First-principles data

compound, symmetry, functional, remark, calculated bandgap energy [eV]
Ga2MnSn6, P-62m, DFT-PBEsol, not the ground state, 0.0
CuZn2GaTe4, I-42m, GLLB-SC, -, 1.3